First-principles data

| compound | system | method | O-H bond length in the transition state (breaking bond) [Å] | O···H distance in the TS geometry (bond making) [Å] | ν‡ (magnitude of the imaginary frequency, fixed slab) [cm⁻¹] | net Bader charge on the adsorbate in the activated complex [e] | ZPVE correction to the forward barrier height [eV] |
|---|---|---|---|---|---|---|---|
| protonation of adsorbed acac by CH<sub>3</sub>OH* to form Hacac* and CH<sub>3</sub>O* on Mo(110) | Hacac: acetylacetone (enol), acac: acetylacetonate | rev-vdW-DF2 | 1.47 | 1.08 | 280 | -1.91 | -0.09 |